{"compound": "ordered Sc0.5In0.5N", "space_group": "No. 141", "system": "5 GPa", "method": "PET-MAD-S 1.6 (machine-learned potential)", "average lattice thermal conductivity at 300 K [W/(m K)]": 17.97, "phonon thermal conductivity κph in the plane normal to c at 300 K [W/(m K)]": 18.36, "phonon thermal conductivity along the c-axis at 300 K [W/(m K)]": 17.18, "Tr(κL)/3 at 300 K with zero isotopic mass variance [W/(m K)]": 17.98}
{"compound": "c-BN", "system": "uniaxially strained by +3.6% along [001]", "method": "PBEsol+D3", "lowest zone-center optical phonon frequency (negative if imaginary) [cm^-1]": 1040}
{"compound": "MoRu3Al2", "space_group": "No. 123", "method": "PBEsol+SOC", "DOS within ~0.2 eV of EF [states/eV per atom]": 0.655}
{"compound": "RbAgH2Cl4", "space_group": "No. 23", "system": "in the RbAgH2Br4 lattice", "method": "DFT (PBEsol)", "remark": "without LO-TO splitting", "highest optical phonon frequency at Γ [cm^-1]": 888}
{"compound": "CsGeTeS2", "space_group": "P1", "method": "r2SCAN+SOC", "theoretical energy band gap [eV]": 1.4}
{"compound": "Ta2CuAl", "space_group": "No. 139", "method": "DFT (PBEsol)", "E_f [eV/atom]": -0.1}
{"compound": "BeGaAlSe4", "space_group": "I-4", "system": "+1.6% biaxial strain in the (001) plane, other dimensions held", "method": "DFT (r2SCAN)", "remark": "without LO-TO splitting", "highest optical phonon frequency at Γ [cm^-1]": 466}
{"compound": "Ir3Cu", "space_group": "P4/mmm", "method": "DFT (r2SCAN)", "crystallographic density Dx [g cm⁻³]": 19.53, "mean nearest-neighbour distance [Å]": 2.653, "cell length a [Å]": 2.719, "c-axis length [Å]": 7.365, "Cu-site bond length averaged over the 12 nearest neighbours [Å]": 2.668}
{"compound": "KAlSeTe", "space_group": "No. 24", "system": "uniaxially strained by +1.2% along [010]", "method": "r2SCAN+SOC", "E_strain [meV/atom]": 0.579, "uniaxial stress (+ tensile, − compressive) [GPa]": 0.472}
{"compound": "MgCd4Te5", "space_group": "I-4m2", "system": "-3% biaxial strain in the (001) plane, other dimensions held", "method": "DFT (r2SCAN)", "E_strain [meV/atom]": 17.86, "average in-plane stress (σxx + σyy)/2 (tensile > 0) [GPa]": -2.920}
{"compound": "ordered Cd0.625Hg0.375S", "space_group": "No. 156", "system": "(0001) in-plane biaxial strain of -3%", "method": "hybrid DFT (HSE06)", "remark": "without LO-TO splitting", "highest optical phonon frequency at Γ [cm^-1]": 309}
{"compound": "AgIrCuAl3", "space_group": "No. 10", "system": "in the RuIrCuAl3 lattice", "method": "DFT (r2SCAN)", "DOS within ~0.2 eV of EF [states/eV per atom]": 0.332, "ħω_p (directional average) [eV]": 6.249, "direction-averaged ρλ [10⁻¹⁶ Ω m²]": 11.47}
{"compound": "PdTeO3", "space_group": "P21/m", "system": "+1% biaxial strain in the (001) plane", "method": "r2SCAN+rVV10", "remark": "without LO-TO splitting", "highest optical phonon frequency at Γ [cm^-1]": 705}
{"compound": "Mg3N2", "space_group": "R-3c", "system": "-0.5% uniaxial strain along [0001]", "method": "PET-MAD-S 1.6+D3(BJ) (machine-learned potential)", "E_strain [meV/atom]": 0.169, "uniaxial stress (+ tensile, − compressive) [GPa]": -0.908}
{"compound": "ordered Sn0.5Ge0.5S2", "space_group": "No. 82", "system": "(100) in-plane biaxial strain of +1.5%", "method": "PET-OMAD-S (machine-learned potential)", "volume per atom [A^3/atom]": 26}
{"compound": "Ag4OSe", "space_group": "No. 99", "method": "DFT (r2SCAN)", "E_f [eV/atom]": 0.0}
{"compound": "GaAl2As3", "space_group": "No. 156", "method": "PET-MAD-S 1.6 (machine-learned potential)", "volume per atom [A^3/atom]": 23}
{"compound": "SbSO", "space_group": "No. 139", "method": "DFT (r2SCAN)", "remark": "without LO-TO splitting", "highest optical phonon frequency at Γ [cm^-1]": 522}
{"compound": "Al4SbBi3", "space_group": "No. 215", "method": "DFT (PBEsol)", "remark": "without LO-TO splitting", "highest optical phonon frequency at Γ [cm^-1]": 318}
{"compound": "Na2SrSbF", "space_group": "No. 123", "method": "AK13", "theoretical direct band gap [eV]": 1.913}
{"compound": "BiRhI6", "space_group": "No. 5", "method": "SevenNet-l3i5+D3(BJ) (machine-learned potential)", "lowest zone-center optical phonon frequency (negative if imaginary) [cm^-1]": 29.80}
{"compound": "Al4SnO8", "space_group": "No. 12", "method": "DFT (PBEsol)", "B0 [GPa]": 168}
{"compound": "WC", "space_group": "Cmcm", "experiment": "WC (P-6m2): formation enthalpy = -41 kJ/mol (298 K)", "method": "DFT (PBEsol)", "E_f [eV/atom]": 0.3}
{"compound": "TiSi3C4", "space_group": "No. 156", "method": "PET-OMat-S (machine-learned potential)", "E_f [eV/atom]": -0.2}
{"compound": "ZnO", "system": "(10-10) in-plane biaxial strain of -3%", "method": "DFT (PBEsol)", "E_strain [meV/atom]": 11.85, "average in-plane stress (σxx + σyy)/2 (tensile > 0) [GPa]": -5.258}
{"compound": "ordered Ti0.75Zr0.25", "space_group": "No. 25", "method": "DFT (r2SCAN)", "DOS within ~0.2 eV of EF [states/eV per atom]": 0.997, "Fermi velocity averaged over the Fermi surface [10⁵ m/s]": 2.665, "ħω_p (directional average) [eV]": 3.589, "direction-averaged ρλ [10⁻¹⁶ Ω m²]": 13.66}
{"compound": "Fe7Ga", "space_group": "No. 139", "system": "(110) in-plane biaxial strain of +3%", "method": "MACE-MPA-0 (machine-learned potential)", "lowest zone-center optical phonon frequency (negative if imaginary) [cm^-1]": 140.4}
{"compound": "ordered Ga0.4Al0.6Sb", "space_group": "No. 160", "method": "DFT (r2SCAN)", "crystallographic density Dx [g cm⁻³]": 4.712, "mean nearest-neighbour distance [Å]": 2.664, "cell length a [Å]": 4.358, "c-axis length [Å]": 53.30, "Sb-site bond length averaged over the 4 nearest neighbours [Å]": 2.668}
{"compound": "Fe2Si", "space_group": "No. 164", "system": "[0001], [11-20] shear strain component = +0.75%", "method": "DFT (PBEsol)", "DOS within ~0.2 eV of EF [states/eV per atom]": 0.573, "spin polarization near the Fermi level [%]": 54.40, "largest atomic spin magnetic moment [μ_B]": 2.552, "E_strain [meV/atom]": 0.228, "τ [GPa]": 0.928}
{"compound": "CuSnF6", "space_group": "P-1", "method": "N12-SX", "net magnetization [μ_B/atom]": 0.1}
{"compound": "Sc2Te3", "space_group": "R-3c", "method": "DD-RSH-CAM+SOC", "theoretical energy band gap [eV]": 0.8}
{"compound": "CsHgF", "space_group": "No. 129", "method": "DFT (PBEsol)", "lowest zone-center optical phonon frequency (negative if imaginary) [cm^-1]": 20.99, "mean high-frequency relative permittivity": 6.246, "isotropically averaged refractive index n(λ → ∞)": 2.499}